First-principles data

Q: What does DFT-PBEsol give for MnSb$_{4}$Se$_{7}$ (space group C2/m) (spins parallel)?
A: The length of lattice vector a is 13.08 angstrom, the cell parameter along the b axis is 3.991 angstrom, the lattice constant c is 12.09 angstrom, the mass density is 5.968 g/cc and the mean NN distance is 2.689 angstrom.

Task: estimate the vdW-DF-C09 result for Li$_{3}$NbS$_{2}$Se$_{2}$ (space group Cmm2) (remark: doubtful).
Answer: m$_{h}$* (harmonic average over directions) 1.755 m₀